Computed values

a 3C-SiC crystal (F-43m) with 1.5×10²¹ cadmium atoms per cubic centimeter incorporated on 3.12% of its carbon sites (periodic array of neutral dopants, at the undoped r2SCAN lattice, no spin-orbit coupling) was studied in HSE06 on r²SCAN geometries (remark: not checked against measurements), where its computed minority-spin in-gap impurity band centroid above the valence band edge equals 2.42 eV, its computed lowest energy of the in-gap impurity band in the minority-spin channel with respect to the valence band edge equals 2.30 eV, its computed energy from the top of the valence band to the top of the minority-spin impurity band within the bandgap equals 2.68 eV, its electron filling of the in-gap impurity band (minority spin) equals 100 %, its in-gap IB weight on Cd (minority spin, ↓) equals 24 % and its contribution of the atoms neighboring Cd to the minority-spin in-gap impurity band equals 28 %.
SiGe (F-43m) at a substitutional Cd doping level of 7.3×10²⁰ cm⁻³ (Si-site dopant fraction x = 3.12%) (ordered alloy, periodic array of neutral dopants, at the undoped r2SCAN lattice, no spin-orbit coupling) was studied in TASK on r²SCAN geometries (remark: not checked against measurements; its carriers are neither clearly free nor bound; the valence band edge is ill-defined), where its computed minority-spin in-gap impurity band centroid above the valence band edge equals 0.13 eV, its computed lowest energy of the in-gap impurity band in the minority-spin channel with respect to the valence band edge equals -0.06 eV, its computed energy from the top of the valence band to the top of the minority-spin impurity band within the bandgap equals 0.39 eV, its electron filling of the in-gap impurity band (minority spin) equals 26 %, its in-gap IB weight on Cd (minority spin, ↓) equals 12 % and its contribution of the atoms neighboring Cd to the minority-spin in-gap impurity band equals 29 %.